Calculated properties

compound  space group  system  method  cleavage energy [J/m2]
WSSe  #160  sheet, 1 layer  PET-OMat-S+D3(BJ) (machine-learned potential)  0.55
aluminum chloride  #12  sheet, 1 layer  PBE+D3(BJ)  0.18